DFT results

1. Ga3AlP4 [P-43m], Pt on Ga's site, an ordered alloy: HSE06 d_NN(Pt–P) at q = +1 2.30 Å, magnitude of the Pt displacement from its lattice site for defect charge +1 0.23 Å, d_NN(Pt–P) at q = 0 2.31 Å, magnitude of the Pt displacement from its lattice site for defect charge 0 0.20 Å, d_NN(Pt–P) at q = -1 2.32 Å, magnitude of the Pt displacement from its lattice site for defect charge -1 0.18 Å
2. ordered Ga0.25Al0.75P [P-43m, No. 215], Pt_{Ga}, an ordered alloy: r2SCAN d_NN(Pt–P) at q = +2 2.33 Å, magnitude of the Pt displacement from its lattice site for defect charge +2 0.05 Å, d_NN(Pt–P) at q = -2 2.36 Å, magnitude of the Pt displacement from its lattice site for defect charge -2 0.01 Å